First-principles data

[r2SCAN] AuAg2 (space group C2/m): computed energy band gap = 0.00 eV